Q: What does PBE give for Zr Σ7(21-30) grain boundary with two Ni atoms?
A: The boundary energy is -0.703 J/m², the segregation energy is -1.71 eV per solute and the boundary expansion is 0.487 Å.